{"formula": "SrPdCl6", "sg": "R-3m", "xc": "HSE", "calculated band-gap energy [eV]": 1.75}
{"formula": "LaSI", "sg": "R-3m", "xc": "a calculation of effective masses (r2SCAN on HSE06+D3's structure, without spin-orbit coupling)", "mean hole effective mass mh* [m_e]": 0.96, "electron density-of-states effective mass [m_e]": 3.86, "smallest principal value of the conduction-band effective mass tensor [m_e]": 0.96, "maximum directional electron effective mass [m_e]": 17.88, "vertical energy gap from the conduction band edge to the next band up [eV]": 0.79, "valence-band DOS effective mass [m_e]": 0.91}